cubic ZrAg3NaSe4 (P-43m, #215), biaxially strained by +2% in the (111) plane by DFT (LDA) -> calculated minimum direct band gap 1.338 eV